First-principles data

Calculations on CNb₄P₃ (Pmmm) with GGA-PBEsol yield a longest C bond length in the first coordination shell of 2.449 angstrom.
Calculations on Mg2Pb (Fm-3m) (+1% uniaxial strain along [110]) with PET-OMat-S (machine-learned potential) yield an E_strain of 0.453 meV/atom and a stress along the uniaxial loading direction (positive for tension) of 0.525 GPa.
Calculations on Pb₂SSe (R3̄m) (pressure: 2 GPa) with GGA-PBE yield a mean atomic volume of 27.4 A^3/atom.
Calculations on PtNi3Si2 (P-3m1) with SevenNet-0 (machine-learned potential) yield a formation energy from the elements of -0.56 eV atom⁻¹.
With HSE, we obtain for O₆Pb₂TiZr (P4/mmm) (pressure: 2.5 GPa) a calculated lowest direct band-gap energy E_dir of 3.324 eV.
With PET-OMAD-S (machine-learned potential), we obtain for wurtzite BP (P63mc) a polycrystalline shear modulus in the Voigt-Reuss-Hill approximation of 137.6 GPa, an E_Hill of 321.8 GPa, a second-order elastic constant C11 of 359.8 GPa, a second-order elastic constant C12 of 80.82 GPa, a second-order elastic constant C13 of 42.22 GPa and a second-order elastic constant C33 of 412.0 GPa. In the lab, BP (F-43m) shows a shear modulus of 136 GPa and a Young's modulus of 324 GPa.
Calculations on AsBGaP (R3m) with r2SCAN+rVV10 yield a calculated density of 4.602 g/cm3, a mean NN distance of 2.093 angstrom, a length of lattice vector a of 3.609 angstrom, a lattice parameter c of 17.89 angstrom and a mean first-shell distance at the P site of 1.955 angstrom.
Calculations on Li7TaO6 (R3) (+3% uniaxial strain along [0001]) with DFT-LDA yield a length of lattice vector a of 5.390 angstrom, a lattice parameter c of 14.83 angstrom, a calculated density of 4.347 g/cm3, a mean NN distance of 1.886 angstrom, a shortest Li–X distance (X in the first shell) of 1.827 angstrom and a longest Li bond length in the first coordination shell of 2.054 angstrom.
With PBE0@PBE, we obtain for Ga₂Mg₄O₇ (P6₃/mmc) (pressure: 4 GPa) a calculated lowest direct band-gap energy E_dir of 5.246 eV.
Calculations on AsIn₂N (P3m1) with vdW-DF yield an electronic density of states near the Fermi level (within about 0.2 eV) of 0.213 states/eV per atom.
With WC, we obtain for AgCuZn2 (P4/mmm) (+4.5% uniaxial strain along [110]) an electronic density of states near the Fermi level (within about 0.2 eV) of 0.255 states/eV per atom and an average band velocity magnitude at E_F of 12.61 10⁵ m/s.
Calculations on AlInO₃ (R3m) with vdW-DF-C09 (remark: doubtful: it includes the strain energy of another functional's geometry) yield a formation energy from the elements of -2.14 eV atom⁻¹.
Calculations on CaO₂Zn (P3m1) (+2% (0001) biaxial strain) with GGA-PBE yield a calculated lowest direct band-gap energy E_dir of 2.434 eV.
With r²SCAN, we obtain for YLiTi2O6 (Pmn21) a calculated density of 4.434 g/cm3, a mean NN distance of 1.932 angstrom, a length of lattice vector a of 7.460 angstrom, a unit-cell parameter b of 5.544 angstrom, a lattice parameter c of 5.208 angstrom and a ⟨d⟩ from the Li site to its 3 NNs of 2.015 angstrom.
Calculations on akimotoite (MgSiO3) (R-3) (-1% uniaxial strain along [0001]) with PET-OMat-S (machine-learned potential) yield an E_strain of 0.903 meV/atom and a stress along the uniaxial loading direction (positive for tension) of -3.217 GPa.
With r²SCAN, we obtain for GaAl2As2Sb (P3m1) an aggregate shear-wave velocity V_S of 3.016 km/s and a Debye characteristic temperature from elastic data of 340.9 K.
Calculations on Mn₂O₆ScY (P3̄m1) with GGA-PBEsol yield a length of lattice vector a of 3.454 angstrom, a lattice parameter c of 11.22 angstrom, a calculated density of 4.864 g/cm3 and a mean NN distance of 1.959 angstrom.
With DFT-LDA, we obtain for IrLiSc₂ (Fm3̄m) a mean atomic volume of 16.2 A^3/atom.
With optB88-vdW, we obtain for hexagonal Ge2Sb2Te5 (P-3m1) (+1% uniaxial strain along [11-20]) a mean atomic volume of 31.9 A^3/atom.
Calculations on MoN₄W₃ (Pmm2) (-0.8% (100) biaxial strain) with GGA-PBE yield a mean atomic volume of 10.2 A^3/atom.
Calculations on α-NaFeO2-type LiNiO₂ (-0.75% (0001) biaxial strain) with PW91 yield a net magnetic moment μ of 0.25 μ_B/atom.
Calculations on CaMg₂Sb₂ (P3̄m1) ([11̄00] axis strained uniaxially by -1.2%) with PBE0@PBE yield a calculated band gap of 1.99 eV.
Calculations on hexagonal Si₂Y with WC yield a calculated band gap of 0.00 eV. Measurements on Si2Y (phase not stated) find a band gap of 0 eV (metallic, no gap).
With HSEsol, we obtain for Mg₃Sb₂ (P3̄m1) (ε_biax = -2.25% in the (0001) plane, all other strains zero) a calculated lowest direct band-gap energy E_dir of 2.000 eV.
With GGA-PBE, we obtain for In₉Lu₂Sc (P3̄m1) (-0.8% (112̄0) biaxial strain) a mean atomic volume of 24.0 A^3/atom.
With GGA-PBE, we obtain for As₃Ga₄P (R3m) ([0001] axis strained uniaxially by -4.5%) an average lateral strain of 0.894 %.
Calculations on Ca₂Ni₃O₈V (P2/c) with r²SCAN yield a net magnetic moment μ of 0.36 μ_B/atom.
Calculations on Ga₂PSb (R3m) with revTPSS yield a mean atomic volume of 24.4 A^3/atom.
Calculations on Zr4Al2SbP (Pm) (-1.5% biaxial strain in the (001) plane) with GGA-PBEsol yield a mean atomic volume of 18.9 A^3/atom.
With PET-OMAD-S (machine-learned potential), we obtain for NNbTi (Pmn2₁) a mean atomic volume of 12.6 A^3/atom.
With GGA-PBE, we obtain for HfO₄Zr (P4̄m2) a mean atomic volume of 11.4 A^3/atom.
Calculations on a free-standing 2D crystal of SbScSeTe₂ with DFT-LDA yield a formation energy from the elements of -0.69 eV atom⁻¹.